With optB88-vdW//rev-vdW-DF2, we obtain for the reaction Al(CH3CH(CH2)CH3)(N(CH3)2)* → Al(CH3CH(CH2)CH3)* + N(CH3)2* on Al-terminated Al3Ti(110) (remark: the same calculation in rev-vdW-DF2 missed its lab check) a transition-state energy relative to the adsorbed reactant of 0.82 eV.
With B3LYP-D4/C-PCM, we obtain for the first transition state in the aqueous cleavage of the Si-N bond of Si(NHSiH3)2(OH)-NHSiH3 (a cluster model of silicon nitride) by water (helped by F⁻) (3 further explicit waters, etchant at 1 mol/L, associative path; at this point: Si-O forms and H transfer) a Si–N(leaving group) distance of 1.745 Å, a magnitude of the imaginary wavenumber of 100 cm⁻¹, a Si-O distance (forming bond) of 2.256 Å and a forming bond–leaving group bond angle of 81 degrees.
Calculations on an aluminum monovacancy in α-alumina (charge 0, spin 3/2, about C3 symmetry, nucleus: O with 3 Al at 1.87 to 1.94 Å, with the most spin, mean of 3 alike) with HSE06 (remark: the ground state is unsure) yield a PAW-sphere p spin population of the atom of 0.640 electrons.
Calculations on a T-phase (P4mm) KNbO3 (001) layer between two grounded Al (001) contacts (16 cation planes thick, ending in NbO2 below and KO above, fcc Al strained to fit the film, abrupt single-domain model) with r²SCAN+rVV10 (remark: not checked against measurements; an electrode reconstructed; carriers spilled into the film in r2SCAN+rVV10, so barriers and fields reflect a pinned band edge, not the interface) yield a top-electrode voltage at which both polarization states are equally stable (to first order) of -0.05 V.
With B2GP-PLYP-D3(BJ)//ωB97X-D3(BJ), we obtain for gaseous AlF(OH)2 (name: fluorodihydroxoaluminium) (remark: not checked against measurements) a vertical ionization energy of 12.29 eV, a first adiabatic ionization energy of 11.48 eV, an adiabatic electron affinity EA_ad of 0.24 eV and a negative-ion vertical detachment energy of 1.27 eV.
With rev-vdW-DF2//r²SCAN+rVV10, we obtain for the removal of one surface atom as Ag(g) on I-covered Ag(111) at a coverage of 1.2 I atoms/nm², starting from the clean surface (0.86 nm² cell) (remark: not checked against measurements; an upper bound) a lowest-energy removal cost among the sites examined, any ligands taken off the surface of 3.08 eV.
With optB88-vdW//rev-vdW-DF2, we obtain for the reaction COOH* → CO* + OH* on Si-terminated tetragonal WSi2(112) (remark: the same calculation in rev-vdW-DF2 missed its lab check) a transition-state energy relative to the adsorbed reactant of 0.73 eV.
Calculations on interstitial W in 4H-SiC (P63mc) (4H polytype, charge 0) with r²SCAN yield a mean Bader charge on 3 C atoms at 2.2 Å from the defect centre of -2.67 e, a mean Bader charge on 3 Si atoms at 2.2 Å from the defect centre of 2.61 e, a mean Bader charge on 3 C atoms at 2.3 Å from the defect centre of -2.55 e, a mean Bader charge on 2 Si atoms at 2.4 Å from the defect centre of 2.60 e, a Bader charge on a single Si atom at 2.5 Å from the defect centre of 2.62 e and a mean Bader charge on 3 Si atoms at 3.7 Å from the defect centre of 2.73 e.
With HSE06 ΔSCF on r²SCAN+rVV10 geometries, we obtain for a C atom (in a molecule with no bond to the surface; bonded to H, O and 2 C) of intact adsorbed iPrOH on α-cristobalite SiO2(101) surface with 2.4 OSi(CH3)3 and 2.4 OH groups per nm² (coverage 0.61 per nm²) (remark: its lab check passed, but had no case like this; one of several forms of this termination) a C 1s BE (vs. E_vac of the adsorbate-free surface, one-point calibration to experiment) of 291.38 eV.
With HSE06-D3//r²SCAN+rVV10, we obtain for NH3 adsorbed on fluorinated MgO(111), with 13.1 bridging F per nm² (coverage 1.09 per nm², intact) (remark: not checked against measurements) an adsorption energy, defined as E(adsorbate/surface) − E(surface) − E(free adsorbate) of -0.16 eV.
With PBE0-D3(BJ)//ωB97X-D3(BJ), we obtain for the formation of the NHCl⁺/Cl⁻ ion pair in electron collisions with free NHCl2 molecules (remark: not checked against measurements; a ground state's spin is unsure) an Eth (thermochemical, 0 K) of 8.83 eV.
With LAK + Boltzmann transport with a constant mean free path, we obtain for shandite-type Pd3Pb2Se2 (r2SCAN structure) (remark: the same calculation in r2SCAN missed its lab check; the mean Hall coefficient's sign depends on the scattering that is assumed) a weak-field ordinary Hall coefficient at 295 K with the magnetic field along the a axis of 6.61 ×10⁻¹⁰ m³/C, a low-field ordinary Hall coefficient RH at 295 K for B ∥ c of 5.13 ×10⁻¹⁰ m³/C and an ordinary Hall effect (OHE) coefficient averaged over orientations at 295 K (weak field, negative for electrons) of 6.11 ×10⁻¹⁰ m³/C.